With optB86b-vdW on r2SCAN geometries, we obtain for Fe migration by the interstitial mechanism in Ti3SiC2 (P63/mmc) a Fe magnetic moment in the lowest-energy configuration of 0 μ_B.